Within HSE06@PBE, ordered Hf0.75Zr0.25O2 [Pmm2] (ε_[010] = +3%, uniaxial) is found to have a theoretical band gap Eg of 6.2 eV.